First-principles data

compound & space group & functional & remark & formation energy [eV/atom] \\
\hline
NaLiTa2S4 & P-3m1 & WC & doubtful: it includes the strain energy of another functional's geometry & -1.32 \\